Formula  Symmetry  Functional  Result
LiI·6H2O  R-3, No. 148  r²SCAN+D3  calculated E_g (direct) 4.68 eV
ZrGeTe4  Cmc21, No. 36  r²SCAN+D4  magnetization M 0.00 μ_B/atom